Th2S3-type O$_3$Ti$_2$ [Pnma], (001) facet, top layer TiO, then O | r2SCAN+U | surface energy: 2.02 J/m^2
AgO$_8$W$_2$Y [C2/m], (11$\bar{1}$) facet, top layer Ag, then a half layer of O, a half layer of O and O | DFT (r2SCAN) | surface energy: 0.77 J/m^2
AgO$_6$Y$_3$ [P$\bar{1}$], (1$\bar{1}$0) facet, top layer O, then O and O | DFT (r2SCAN) | surface energy: 0.92 J/m^2
CrMg$_5$Rh$_6$ [Immm], (001) facet, top layer Mg$_2$Rh$_2$, then MgCrRh$_2$ | DFT (r2SCAN) | surface energy: 1.60 J/m^2